Calculated properties

Crystal; System; Theory; Remark; Result
reactant complex of the gas-phase abstraction Pt(CH3)2(cod) + H → Pt(cyclo[CH2CH2CHCHCH2CHCHCH])(CH3)2 + H2; "doublet; cod: 1,5-cyclooctadiene"; ωB97X-D3(BJ); -; "entropy change from the isolated reactants at 298 K and 1 bar -99.7 J/(mol K); r_Pt–H (extra reactant–reactant bond) 1.63 Å; MBO(Pt–H) for the additional bond between reactants 1 and 2 0.80; q_Hirshfeld (first reactant fragment) 0.07 e; N_α − N_β on the first reactant fragment 0.80"
reactant complex of the gas-phase reaction MoO2Br2 + Si(OOH)(OSiH3)3 → MoO2(OOSi(OSiH3)3)Br + HBr; "singlet; second reactant: a molecular model of a hydroperoxide; surface modeled: silica"; ωB97X-D3(BJ); -; "entropy change from the isolated reactants at 298 K and 1 bar -201.9 J/(mol K); r_Mo–O (extra reactant–reactant bond) 2.53 Å; MBO(Mo–O) for the additional bond between reactants 1 and 2 0.15; q_Hirshfeld (first reactant fragment) 0.03 e"
reactant complex of the gas-phase reaction HfCp2Cl2 + Si(O)(OSiH3)2 → Hf(OSiCl(OSiH3)2)Cp2Cl; "singlet; second reactant: a molecular model of a silanone, which is an Si=O; surface modeled: silica"; ωB97X-D3(BJ); -; "entropy change from the isolated reactants at 298 K and 1 bar -193.2 J/(mol K); q_Hirshfeld (first reactant fragment) 0.40 e"
the reactant complex of the gas-phase protolysis Cu(acac)2 + HCl → Cu(acac)Cl + Hacac; "doublet; Hacac: acetylacetone (enol), acac: acetylacetonate"; ωB97X-D3(BJ); -; "entropy change from the isolated reactants at 298 K and 1 bar -114.3 J/(mol K); q_Hirshfeld (first reactant fragment) 0.08 e; N_α − N_β on the first reactant fragment 1.00"
the product complex of the gas-phase ligand exchange IrF6 + Zn(C2H5)2 → Ir(C2H5)F5 + Zn(C2H5)F; quartet; ωB97X-D3(BJ); -; "entropy change from the isolated reactants at 298 K and 1 bar -124.2 J/(mol K); F···Zn separation in the shorter of the additional bonds joining the reactants 1.90 Å; bond order (Mayer) of the shorter extra fluorine–zinc bond joining the two reactants 0.52; fluorine–zinc interatomic distance (longer additional reactant–reactant bond) 2.08 Å; F-Zn Mayer bond index for the longer of the additional bonds between the reactant fragments 0.28; q_Hirshfeld (first reactant fragment) -0.79 e"
reactant complex of the gas-phase ligand exchange MoOCl4 + SiH3N(CH3)2 → MoO(N(CH3)2)Cl3 + SiH3Cl; singlet spin state; ωB97X-D3(BJ); -; "entropy change from the isolated reactants at 298 K and 1 bar -193.3 J/(mol K); q_Hirshfeld (first reactant fragment) -0.02 e"
product complex (PC) of SiCl(CH3)3(g) + Si(OH)(OSiH3)3(g) → Si(OH)(CH3)3(g) + SiCl(OSiH3)3(g); "singlet; second reactant: a molecular model of a lone silanol; surface modeled: silica"; ωB97X-D3(BJ); -; "entropy change from the isolated reactants at 298 K and 1 bar -189.2 J/(mol K); q_Hirshfeld (first reactant fragment) 0.08 e"
reactant complex of the gas-phase reaction Hf(CH3O)3Cp + Si(OH)(CH3)(OSiH3)2 → Hf(OSi(CH3)(OSiH3)2)(CH3O)3 + CpH; "singlet; second reactant: a molecular model of a silanol beside a methyl; surface modeled: a low-k organosilicate"; ωB97X-D3(BJ); -; "entropy change from the isolated reactants at 298 K and 1 bar -258.3 J/(mol K); q_Hirshfeld (first reactant fragment) -0.03 e"
reactant complex of the gas-phase abstraction Ir(EtCp)(cod) + OH → Ir(cyclo[CH2CH2CHCHCH2CHCHCH])(EtCp) + H2O; "doublet; cod: 1,5-cyclooctadiene"; ωB97X-D3(BJ); -; "entropy change from the isolated reactants at 298 K and 1 bar -135.0 J/(mol K); r_Ir–O (extra reactant–reactant bond) 2.13 Å; MBO(Ir–O) for the additional bond between reactants 1 and 2 0.69; q_Hirshfeld (first reactant fragment) 0.30 e; N_α − N_β on the first reactant fragment 0.83"
pre-reaction complex of the gas-phase insertion SiH3N(CH3)2 + SiCl2 → CH3N(CH3)SiH2SiHCl2; singlet spin state; ωB97X-D3(BJ); -; "entropy change from the isolated reactants at 298 K and 1 bar -188.5 J/(mol K); r_N–Si (extra reactant–reactant bond) 2.03 Å; MBO(N–Si) for the additional bond between reactants 1 and 2 0.59; q_Hirshfeld (first reactant fragment) 0.27 e"
gas-phase Mo(CO)5···Si(NH2)4 prereaction complex leading to MoH(NHSi(NH2)3)(CO)5; "singlet; second reactant: a molecular model of an amino group; surface modeled: silicon nitride"; ωB97X-D3(BJ); -; "entropy change from the isolated reactants at 298 K and 1 bar -168.7 J/(mol K); q_Hirshfeld (first reactant fragment) -0.19 e"
product complex (PC) of NH3(g) + Si(OCH3)(OSiH3)3(g) → CH3OH(g) + Si(NH2)(OSiH3)3(g); "singlet; second reactant: a molecular model of a methoxy group; surface modeled: silica"; ωB97X-D3(BJ); -; "entropy change from the isolated reactants at 298 K and 1 bar -161.3 J/(mol K); q_Hirshfeld (first reactant fragment) 0.10 e"
pre-reactive complex in the gas-phase reaction of HF with Si(OCH3)(OSiH3)3 to give CH3OH and SiF(OSiH3)3; "singlet; second reactant: a molecular model of a methoxy group; surface modeled: silica"; ωB97X-D3(BJ); -; "entropy change from the isolated reactants at 298 K and 1 bar -128.6 J/(mol K); q_Hirshfeld (first reactant fragment) -0.10 e"
intermediate of the gas-phase reaction Al(CH3CH(CH3)O)(CH3)2 + HOSiH2OSiH2OH → Al(OSiH2OSiH2OH)(CH3CH(CH3)O)(CH3) + CH4; "singlet, whose only reacting bonds are the old H-O and the new Al-O and the new H-C; path: direct proton transfer from the second OH; second reactant: a molecular model of a pair of neighbouring silanols; surface modeled: silica"; ωB97X-D3(BJ); -; "entropy change from the isolated reactants at 298 K and 1 bar -200.6 J/(mol K); r_Al–O (extra reactant–reactant bond) 1.74 Å; MBO(Al–O) for the additional bond between reactants 1 and 2 0.97; q_Hirshfeld (first reactant fragment) 0.06 e"
the product complex of the gas-phase ligand exchange IrF6 + Al(CH3)3 → Ir(CH3)F5 + Al(CH3)2F; quartet; ωB97X-D3(BJ); -; "entropy change from the isolated reactants at 298 K and 1 bar -112.6 J/(mol K); F···Al separation in the shorter of the additional bonds joining the reactants 1.77 Å; bond order (Mayer) of the shorter extra fluorine–aluminum bond joining the two reactants 0.72; fluorine–aluminum interatomic distance (longer additional reactant–reactant bond) 1.92 Å; F-Al Mayer bond index for the longer of the additional bonds between the reactant fragments 0.47; q_Hirshfeld (first reactant fragment) -0.51 e"
the reactant complex of the gas-phase abstraction Ga(C2H5)3 + OH → Ga(C2H4)(C2H5)2 + H2O; doublet; ωB97X-D3(BJ); -; "entropy change from the isolated reactants at 298 K and 1 bar -123.3 J/(mol K); r_Ga–O (extra reactant–reactant bond) 1.82 Å; MBO(Ga–O) for the additional bond between reactants 1 and 2 1.07; q_Hirshfeld (first reactant fragment) 0.29 e; N_α − N_β on the first reactant fragment 0.97"
the reactant complex of the gas-phase ligand exchange Cu(acac)2 + BH3 → CuH(acac) + BH2OC(CH3)(CHC(CH3)(O)); "doublet; acac: acetylacetonate"; ωB97X-D3(BJ); -; "entropy change from the isolated reactants at 298 K and 1 bar -148.6 J/(mol K); r_C–B (extra reactant–reactant bond) 1.75 Å; MBO(C–B) for the additional bond between reactants 1 and 2 0.66; q_Hirshfeld (first reactant fragment) 0.40 e; N_α − N_β on the first reactant fragment 1.00"
MoF6·HN(CH3)2 adduct preceding gas-phase protolysis to Mo(N(CH3)2)F5 and HF; singlet spin state; ωB97X-D3(BJ); -; "entropy change from the isolated reactants at 298 K and 1 bar -180.9 J/(mol K); q_Hirshfeld (first reactant fragment) -0.26 e"
pre-reaction complex for the gas-phase reaction MoOF4 + HOSiH2OSiH2OH → Mo(OSiH2OSiH2OH)(OH)F4; "singlet; second reactant: a molecular model of a pair of neighbouring silanols; surface modeled: silica"; ωB97X-D3(BJ); -; "entropy change from the isolated reactants at 298 K and 1 bar -177.7 J/(mol K); q_Hirshfeld (first reactant fragment) -0.07 e"
the product complex of the gas-phase silylation HfCl4 + SiHCl3 → Hf(SiCl3)Cl3 + HCl; singlet; ωB97X-D3(BJ); -; "entropy change from the isolated reactants at 298 K and 1 bar -140.8 J/(mol K); r_Hf–Cl (extra reactant–reactant bond) 2.72 Å; MBO(Hf–Cl) for the additional bond between reactants 1 and 2 0.39; q_Hirshfeld (first reactant fragment) -0.05 e"
MoCl4···Si2H6 precursor complex on the gas-phase silylation pathway to Mo(SiH3)Cl3 + SiH3Cl; on the triplet surface; ωB97X-D3(BJ); -; "entropy change from the isolated reactants at 298 K and 1 bar -142.0 J/(mol K); r_Mo–H (extra reactant–reactant bond) 1.99 Å; MBO(Mo–H) for the additional bond between reactants 1 and 2 0.24; q_Hirshfeld (first reactant fragment) -0.04 e; N_α − N_β on the first reactant fragment 1.97"
initial complex formed between Co(CO)2(NO) and Si2H6 in the gas phase before the oxidative-addition step that yields Co(SiH3)2(CO)2(NO); singlet spin state; ωB97X-D3(BJ); spin-contaminated; "entropy change from the isolated reactants at 298 K and 1 bar -163.3 J/(mol K); r_Co–H (extra reactant–reactant bond) 1.65 Å; MBO(Co–H) for the additional bond between reactants 1 and 2 0.33; q_Hirshfeld (first reactant fragment) -0.03 e; magnitude of the net spin population on the first reactant's atoms 0.00"